DFT results

Task: estimate the evGW0@r2SCAN result for triclinic CsYIn2I4Br2 (P1, #1) (+2% strain along the [001] axis, no transverse cell relaxation).
Answer: theoretical E_gap 4.14 eV

Task: estimate the GGA-PBEsol result for tetragonal ZnHfN2 (I-42d, #122).
Answer: C33 220.6 GPa, C44 69.50 GPa, Poisson's ratio (Hill) 0.357, polycrystalline P-wave velocity 5.069 km s⁻¹, speed of sound (shear waves, polycrystal) 2.390 km s⁻¹ and Debye temperature (elastic) 338.3 K